First-principles data

ordered Mg0.2Cd0.6Zn0.2S0.6Se0.4 (P1), 45% unlike-species pairs, P1 ordering | HISS (remark: doubtful: it includes the strain energy of another functional's geometry) | energy relative to the Cm order with 37% unlike pairs -8.219 meV/atom
Al2InB2As5 (P1), 50% unlike-species pairs, P1 ordering | MACE-MPA-0 (machine-learned potential) | energy relative to the Cm order with 37% unlike pairs 2.544 meV/atom